Computed values

crystal  space group  theory  result
monoclinic Hf2In5Ni2Zr2  P2/m  r²SCAN  Hf 5d orbital occupancy per atom 3.1; EF-referenced center of mass of the occupied Hf 5d partial DOS -2.58 eV; Zr 4d orbital occupancy per atom 3.2; EF-referenced center of mass of the occupied Zr 4d partial DOS -2.07 eV; Ni 3d orbital occupancy per atom 8.8; EF-referenced center of mass of the occupied Ni 3d partial DOS -2.66 eV
orthorhombic BaBiLaO6Sr  P222  r²SCAN  Ba 5p orbital occupancy per atom 5.9; occupied Ba 5p band centre relative to the VBM -10.74 eV; La 5d orbital occupancy per atom 1.3; occupied La 5d band centre relative to the VBM -1.94 eV; La 4f orbital occupancy per atom 0.3; occupied La 4f band centre relative to the VBM -0.95 eV
rhombohedral CrFe3Mo2  R-3m  r²SCAN  Mo 4d orbital occupancy per atom 5.3; EF-referenced center of mass of the occupied Mo 4d partial DOS -2.46 eV; Cr 3d orbital occupancy per atom 5.2; EF-referenced center of mass of the occupied Cr 3d partial DOS -2.34 eV; Fe 3d orbital occupancy per atom 6.7; EF-referenced center of mass of the occupied Fe 3d partial DOS -2.88 eV
triclinic C10H24ClGaN2O2  P-1  r2SCAN+rVV10  Ga 4p orbital occupancy per atom 0.9; occupied Ga 4p band centre relative to the VBM -3.43 eV; C 2p orbital occupancy per atom 3.0; occupied C 2p band centre relative to the VBM -4.97 eV; O 2p orbital occupancy per atom 4.8; occupied O 2p band centre relative to the VBM -2.33 eV
Li2TlPuO6  R3  r²SCAN  Tl 6s orbital occupancy per atom 0.8; occupied Tl 6s band centre relative to the VBM -5.38 eV; Tl 6p orbital occupancy per atom 0.7; occupied Tl 6p band centre relative to the VBM -3.26 eV; Pu 6d orbital occupancy per atom 1.7; occupied Pu 6d band centre relative to the VBM -3.29 eV
cubic F6K2NaY  Fm-3m  r²SCAN  K 3p orbital occupancy per atom 6.0; occupied K 3p band centre relative to the VBM -10.00 eV; Y 4d orbital occupancy per atom 1.1; occupied Y 4d band centre relative to the VBM -1.38 eV; F 2p orbital occupancy per atom 5.7; occupied F 2p band centre relative to the VBM -0.74 eV
InSn4  Cmmm  r²SCAN  In 5s orbital occupancy per atom 1.3; EF-referenced center of mass of the occupied In 5s partial DOS -4.85 eV; In 5p orbital occupancy per atom 1.8; EF-referenced center of mass of the occupied In 5p partial DOS -3.38 eV; Sn 5s orbital occupancy per atom 1.6; EF-referenced center of mass of the occupied Sn 5s partial DOS -6.85 eV
orthorhombic Mo6NbTa2W3  Immm  r²SCAN  Mo 4d orbital occupancy per atom 5.3; EF-referenced center of mass of the occupied Mo 4d partial DOS -2.49 eV
monoclinic BaH2O8Te2  P2_1/c  r²SCAN  Ba 5p orbital occupancy per atom 5.9; occupied Ba 5p band centre relative to the VBM -9.82 eV; H 1s orbital occupancy per atom 0.3; occupied H 1s band centre relative to the VBM -6.09 eV; Te 5s orbital occupancy per atom 0.7; occupied Te 5s band centre relative to the VBM -9.62 eV
BaSrNiRh  R3m  r2SCAN+rVV10  Ba 5p orbital occupancy per atom 6.0; EF-referenced center of mass of the occupied Ba 5p partial DOS -13.65 eV; Ni 3d orbital occupancy per atom 9.0; EF-referenced center of mass of the occupied Ni 3d partial DOS -1.39 eV; Rh 4d orbital occupancy per atom 8.8; EF-referenced center of mass of the occupied Rh 4d partial DOS -2.00 eV
orthorhombic InMg2N4V  Pmn2_1  r²SCAN  N 2p orbital occupancy per atom 4.4; occupied N 2p band centre relative to the VBM -1.91 eV
tetragonal Ge2LiPdTh  I-4m2  r²SCAN  Ge 4s orbital occupancy per atom 1.3; EF-referenced center of mass of the occupied Ge 4s partial DOS -8.74 eV; Ge 4p orbital occupancy per atom 3.0; EF-referenced center of mass of the occupied Ge 4p partial DOS -2.76 eV